Calculated properties

compound; symmetry; case; method; remark; result; experiment
2H-WSe2; P63/mmc; Rh on W's site; DD-RSH-CAM; less sure for a partly filled d or f shell; "(+/0) level relative to the valence band maximum 0.49 eV; donor ionization energy (+/0) 1.02 eV; acceptor ionization energy (0/-) 0.79 eV; (0/-) level's depth below the conduction band minimum 0.72 eV"; -
low quartz (SiO2); -; S_O, ground-state structure at each charge state q; DD-r²SCAN; not checked against measurements; "(+/0) level relative to the valence band maximum 3.24 eV; dε(+1/0)/dP, referenced to the VBM 50 meV/GPa; pressure coefficient of E_C − ε(+1/0) 79 meV/GPa"; -
hexagonal BN; -; Ag_B; HSE06; "less sure for a partly filled d or f shell; the host's gap may be too narrow"; "(-/2-) level relative to the valence band maximum 3.69 eV; (-/2-) level's depth below the conduction band minimum 1.82 eV"; -
an adatom of Au on free-standing monolayer antimonene (buckled honeycomb); -; -; rev-vdW-DF2; such values missed their lab check; "(+/0) level relative to the valence band maximum -0.02 eV; donor ionization energy (+/0) 1.24 eV; (+1/0) transition level referenced to vacuum -4.97 eV; acceptor ionization energy (0/-) 0.81 eV; (0/-) level's depth below the conduction band minimum 0.41 eV; (0/-1) transition level referenced to vacuum -4.15 eV"; -
an extra Ru atom in amorphous Ga2O3; -; mean over cells' lowest sites; r²SCAN; "not checked against measurements; a learned potential made the glass"; (4+/3+) level relative to the valence band maximum 0.60 eV; -
monoclinic ZrO2; P21/c, monoclinic; Pt_Zr; HSE06; "spin-orbit coupling matters here, and is left out; less sure for a partly filled d or f shell; the host's gap may be too narrow"; "(+/0) level relative to the valence band maximum 0.92 eV; donor ionization energy (+/0) 4.34 eV; (0/2-) level relative to the valence band maximum 2.92 eV; (0/2-) level's depth below the conduction band minimum 2.35 eV; (2-/4-) level relative to the valence band maximum 4.57 eV; (2-/4-) level's depth below the conduction band minimum 0.70 eV"; -
3C-SiC; -; Cr_Si; r²SCAN with HSE06 band edges; "less sure for a partly filled d or f shell; this method missed its lab check"; "(+/0) level relative to the valence band maximum 0.58 eV; donor ionization energy (+/0) 1.64 eV"; SiC (4H, P63mc): defect level below the conduction band = 0.18 eV (for Cr, donor)
zinc blende GeSi; -; Cu_Si; HSE06; "less sure for a partly filled d or f shell; a lower state may be missing; this method missed its lab check"; "acceptor ionization energy (0/-) 0.33 eV; (0/-) level's depth below the conduction band minimum 0.76 eV"; -